1. reaction MoO2(acac)2* → MoO2(CH3C(O)CC(CH3)O)(acac)* + H* on Mo(110) precovered with 14.3 Zn per nm², 1.75 nm² cell, acac: acetylacetonate: r²SCAN+rVV10//rev-vdW-DF2 (remark: the same calculation in rev-vdW-DF2 missed its lab check on clean surfaces' barriers) activation energy from the adsorbed reactant 2.15 eV, saddle-point energy with respect to the gaseous reactant -0.22 eV